First-principles data

r²SCAN+rVV10 run on orthorhombic AgNi₂GaF₈ (space group Cmmm), (100) face, 10.0 Å film finished: valence band maximum below the vacuum level = 6.07 eV
DFT (PBEsol) run on monoclinic LaSeO₃F (space group P2₁/m), (010) face, 3.7 Å film finished: valence band maximum below the vacuum level = 6.17 eV
BEEF-vdW run on BaMgF4 (space group Cmc21), (010) surface, 21.9 Å film finished: valence band maximum below the vacuum level = 8.22 eV
DFT-LDA run on tetragonal YSc₄N₅ (space group I4/m), (100) face, 7.2 Å film finished: valence band maximum below the vacuum level = 3.88 eV
r²SCAN+D3(BJ) run on monoclinic InGa₂Te₃ (space group C2/m), nanosheet, 2 layers finished: valence band maximum below the vacuum level = 5.21 eV
HSE06+D3(BJ) run on Ti2Pt3S5Se5 (space group Cm), sheet, 2 layers (remark: doubtful: this k-mesh is coarse for a metal) finished: valence band maximum below the vacuum level = 6.27 eV
DFT (r2SCAN) run on tetragonal ordered Hf₀.₅Zr₀.₅SnS₄ (space group I-4m2), (100) face, 4.2 Å film finished: valence band maximum below the vacuum level = 6.10 eV
N12-SX run on KBaBi, (11-20)-cut slab, about 12 Å thick finished: valence band maximum below the vacuum level = 2.25 eV
MS1 run on monoclinic GeSiN₂O (space group Cc), (010) face, 5.6 Å film finished: valence band maximum below the vacuum level = 6.45 eV
HSE12 run on orthorhombic BaAg₂GeS₄ (space group I222), (001) face, 4.0 Å film finished: valence band maximum below the vacuum level = 6.46 eV
DFT (r2SCAN) run on orthorhombic K₂NaI₃ (space group Immm), (100) face, 9.5 Å film finished: valence band maximum below the vacuum level = 5.68 eV
r²SCAN+D3(BJ) run on monoclinic CaOBr (space group C2/m), nanosheet, 1 layer finished: valence band maximum below the vacuum level = 7.77 eV
DFT (PBEsol) run on rhombohedral MgCu₂Se₂ (space group R-3m), (11-20) face, 11.7 Å film finished: valence band maximum below the vacuum level = 4.77 eV
hybrid DFT (HSE06) run on CdClI, Br dopant on a Cl site in a sheet, 1 in 12 finished: valence band maximum below the vacuum level = 7.14 eV
HISS run on SrLa2S2F4 (space group I4/mmm), (100) surface, 6.0 Å film finished: valence band maximum below the vacuum level = 5.27 eV
DFT (r2SCAN) run on orthorhombic ordered Mg₀.₂Zn₀.₈Se₀.₈Te₀.₂ (space group Imm2), (010) face, 4.1 Å film finished: valence band maximum below the vacuum level = 5.69 eV
DFT (r2SCAN) run on monoclinic GeSi₅ (space group P2₁/m), (010) face, 5.8 Å film, hydrogen-capped finished: valence band maximum below the vacuum level = 4.95 eV
DFT (r2SCAN) run on orthorhombic KCNS, (010) face, 16.4 Å film finished: valence band maximum below the vacuum level = 6.19 eV
hybrid DFT (HSE06) run on tetragonal ordered Ba₀.₅Sr₀.₅Te (space group P4/mmm), (110) face, 10.2 Å film finished: valence band maximum below the vacuum level = 4.78 eV
HSEsol run on trigonal ordered Cd₀.₅Hg₀.₅S₀.₅Se₀.₅ (space group P3m1), (11-20) face, 10.6 Å film finished: valence band maximum below the vacuum level = 6.13 eV
DFT (r2SCAN) run on BaAlSiF (space group P4/nmm), (100) surface, 8.4 Å film finished: valence band maximum below the vacuum level = 3.41 eV
DFT (r2SCAN) run on Li₂NiO₂, (0001)-cut slab, about 10 Å thick finished: valence band maximum below the vacuum level = 2.94 eV
r²SCAN+SOC run on monoclinic LaZrTe₃ (space group C2/m), (110) face, 7.8 Å film finished: valence band maximum below the vacuum level = 4.57 eV
DFT (PBEsol) run on orthorhombic ordered PbSe₀.₅Te₀.₅ (space group Pmn2₁), (110) face, 12.6 Å film finished: valence band maximum below the vacuum level = 4.56 eV